First-principles data

When the (010) surface of Bi2S2Se (space group Immm) (13.8 Å film) is calculated with rev-vdW-DF2, the ionization energy is 5.5 eV.
When a film, in (010) orientation, of Ag2RbCl3 (about 8 Å thick (on the ordered crystal's own axes)) is calculated with GGA-PBEsol, the CBM depth below vacuum is 3.5 eV.